Calculated properties

formula; space group; system; functional; T_N^MF (total-energy mapping) [K]; Curie-Weiss temperature from energy mapping [K]; width of the magnon spectrum from mapping the energies of magnetic orders onto a spin model [meV]; magnon velocity from energy mapping [km/s]
VO; Pmmn; transition: Néel; r²SCAN+U fit to orders; 1169; -2249; 224; 63.3